LAK run on MoSeTe, two-dimensional structure, uniaxial strain ε_xx = -1.5%, x ∥ shortest lattice vector finished: calculated smallest direct gap = 1.476 eV
PBE+D3(BJ) run on ordered W0.75Mo0.25S0.5Te1.5 in Pm, #6, (001) in-plane biaxial strain of +2% finished: strain component in the direction normal to (001) = -2.522 %
PBE+U run on V3CoO7 in R-3, #148 finished: magnetization M = 0.00 μ_B/atom
DFT (LDA) run on Se in Pbam, #55 finished: electronic density of states near the Fermi level (within about 0.2 eV) = 0.470 states/eV per atom
PBE+U run on V2LiF7 in C2/c, #15 finished: ΔE_f = -3.22 eV atom⁻¹
PBE+D3 run on AlGa5As6 in P3m1, #156 finished: calculated E_g = 0.36 eV
DFT (LDA) run on NaNbSe2 in P63/mmc finished: CBM effective mass = 0.49 m_0
PBE+D3(BJ) run on Rb5PI2 in P4/mmm, #123 finished: calculated smallest direct gap = 0.721 eV
MACE-MPA-0 (machine-learned potential) run on half-Heusler BiNiSc finished: bulk modulus = 96 GPa
PBE+SOC run on PtTa4C4Sn in P3m1, #156, under an applied pressure of 4.5 GPa finished: electronic density of states near the Fermi level (within about 0.2 eV) = 0.552 states/eV per atom
DFT-r2SCAN run on NiCoGeSi in P21, #4 finished: calculated E_g = 0.00 eV
DFT (LDA) run on RbInZr2O6 in I-42m, at 2 GPa finished: calculated smallest direct gap = 2.001 eV